Computed values

## amorphous InGaZnO4 (cooled at 3 K/ps), Zn atom (bonded to 4 O at 1.96 to 2.12 Å), defect-free, quenched sample 3
LAK on r²SCAN geometries results
remark: such values missed their lab check; a learned potential made the glass
electric quadrupole interaction constant C_Q(⁶⁷Zn): 26.4 MHz